First-principles data

Crystal & Symmetry & Case & Theory & Result \\
\hline
AgCu$_{2}$Sb & P3m1 & uniaxial strain ε = -1.5% along [11$\bar{2}$0] & DFT-PBE & volume 17.7 Å³/atom \\
InGaSb$_{2}$ & P3m1 & - & PET-OMat-S (machine-learned potential) & lowest optical phonon at the zone centre (negative if imaginary) 32.03 cm⁻¹ \\